When gallium-site platinum (Pt_Ga) in indium gallium zinc oxide (ZnInGaO₄) (No. 160) (ordered model, q = 0, 1 unpaired electron(s), 1×10²⁰ cm⁻³ defects, direction-averaged) is calculated with PBEsol (partly with r2SCAN force constants) + T-matrix and Boltzmann transport (remark: the same calculation in r2SCAN missed its lab check; leaves out scattering by the defect's spin or reorientation; the real, disordered material conducts heat much less well), the lattice thermal conductivity at 200 K is 21.9 W/(m K), the lattice thermal conductivity at 400 K is 11.2 W/(m K) and the lattice thermal conductivity at 600 K is 7.73 W/(m K).